Calculated properties

Crystal & Symmetry & Method & Remark & Result \\
\hline
delafossite AuAlO$_{2}$ & R$\bar{3}$m, no. 166 & MACE-MPA-0 (machine-learned potential) & - & lowest optical phonon at the zone centre (negative if imaginary) 120.1 cm⁻¹ \\
trigonal CdHgSTe & P3m1, no. 156 & SevenNet-l3i5 (machine-learned potential) & - & lowest optical phonon at the zone centre (negative if imaginary) 24.60 cm⁻¹ \\
trigonal AgCuAl & P3m1, no. 156 & PET-MAD-S 1.6 (machine-learned potential) & - & lowest optical phonon at the zone centre (negative if imaginary) 78.67 cm⁻¹ \\
orthorhombic RuC$_{2}$ & Pmmn, no. 59 & PBEsol & - & lowest optical phonon at the zone centre (negative if imaginary) 125.9 cm⁻¹ \\
orthorhombic PtPdGeSi & Pmn2$_{1}$, no. 31 & MACE-MPA-0 (machine-learned potential) & - & lowest optical phonon at the zone centre (negative if imaginary) 52.81 cm⁻¹ \\
rhombohedral Hf$_{2}$Zr$_{2}$C$_{3}$N & R$\bar{3}$m, no. 166 & PET-OMat-S (machine-learned potential) & - & lowest optical phonon at the zone centre (negative if imaginary) 83.34 cm⁻¹ \\
Fe2CoPd & P4/mmm & EAM (force field) & - & lowest optical phonon at the zone centre (negative if imaginary) 127.3 cm⁻¹ \\
monoclinic HfTi$_{2}$N$_{3}$ & C2/c, no. 15 & PET-OMat-S (machine-learned potential) & - & lowest optical phonon at the zone centre (negative if imaginary) 102.7 cm⁻¹ \\
monoclinic HfSn$_{2}$S$_{5}$Se & Cm, no. 8 & PET-OMAD-S+D3(BJ) (machine-learned potential) & - & lowest optical phonon at the zone centre (negative if imaginary) 40.32 cm⁻¹ \\
orthorhombic CoNiGeSi & Pmm2, no. 25 & SevenNet-0 (machine-learned potential) & doubtful: it relaxed to a cell whose proportions differ from the given one's by over 8% & lowest optical phonon at the zone centre (negative if imaginary) 121.7 cm⁻¹ \\
trigonal zinc silicon nitride (ZnSiN$_{2}$) & P3m1, no. 156 & PET-OMat-S (machine-learned potential) & - & lowest optical phonon at the zone centre (negative if imaginary) 169.8 cm⁻¹ \\
monoclinic Co$_{6}$Pd & C2/m, no. 12 & PET-OMat-S (machine-learned potential) & - & lowest optical phonon at the zone centre (negative if imaginary) 117.9 cm⁻¹ \\
trigonal AgCuAl$_{3}$ & P3m1, no. 156 & EAM (force field) & - & lowest optical phonon at the zone centre (negative if imaginary) 83.82 cm⁻¹ \\
HfZrN2 & P-6m2 & PBEsol & - & lowest optical phonon at the zone centre (negative if imaginary) 158.5 cm⁻¹ \\
TiNiSi & F-43m & PBEsol & - & lowest optical phonon at the zone centre (negative if imaginary) 305.1 cm⁻¹; birefringence (extraordinary less ordinary index) 0.000 \\
hexagonal Ca$_{3}$S$_{2}$Se & P$\bar{6}$m2, no. 187 & PET-OMat-S (machine-learned potential) & - & lowest optical phonon at the zone centre (negative if imaginary) 97.49 cm⁻¹ \\
rhombohedral ZnSnBr$_{6}$ & R3, no. 146 & PBE+D3(BJ) & - & lowest optical phonon at the zone centre (negative if imaginary) 59.30 cm⁻¹; mean electronic relative permittivity 4.462; long-wavelength refractive index (mean over directions) 2.112 \\
trigonal CoPtCu & P3m1, no. 156 & EAM (force field) & - & lowest optical phonon at the zone centre (negative if imaginary) 75.39 cm⁻¹ \\
IrPd2NiGe2 & P-4m2 & PET-OMat-S (machine-learned potential) & - & lowest optical phonon at the zone centre (negative if imaginary) 63.01 cm⁻¹ \\
trigonal MnFeSe$_{2}$ & P$\bar{3}$m1, no. 164 & PET-OMat-S (machine-learned potential) & - & lowest optical phonon at the zone centre (negative if imaginary) 130.1 cm⁻¹ \\
B2NP & R3m & PBE & - & lowest optical phonon at the zone centre (negative if imaginary) 297.3 cm⁻¹ \\
monoclinic TiMoPt$_{2}$Ni$_{2}$ & Cm, no. 8 & MACE-MPA-0 (machine-learned potential) & - & lowest optical phonon at the zone centre (negative if imaginary) 81.17 cm⁻¹ \\
rhombohedral GaAlNP & R3m, no. 160 & PET-MAD-S 1.6 (machine-learned potential) & - & lowest optical phonon at the zone centre (negative if imaginary) 98.80 cm⁻¹ \\
BaSrTiO4 & I4mm & rigid-ion Morse (force field) & - & lowest optical phonon at the zone centre (negative if imaginary) 101.1 cm⁻¹ \\